DFT results

r2SCAN+rVV10 predicts that hydrogen adatom on a clean ruthenium (10-10) surface (adsorbate surface density 1.09 × 10¹⁸ m⁻²) has a shortest H(adsorbate)-Ru(surface) bond length of 1.85 angstrom.